{"compound": "AgNa4Cl5", "space_group": "Immm, #71", "system": "under uniaxial strain of -1.5% in the [010] direction", "method": "LDA", "average electron effective mass [m0]": 0.41}
{"compound": "AlGa3PAs3", "space_group": "Cm, #8", "method": "PBE", "average electron effective mass [m0]": 0.05}
{"compound": "ZrHf3S7Se", "space_group": "Cm, #8", "system": "under uniaxial strain of -1.2% in the [010] direction", "method": "PBE+D3(BJ)", "remark": "doubtful", "average electron effective mass [m0]": 0.44}
{"compound": "wurtzite BP", "space_group": "P63mc", "method": "r2SCAN", "average electron effective mass [m0]": 0.34, "expt.": "BP (zincblende, F-43m): electron mass = 0.67 m_e (300 K)"}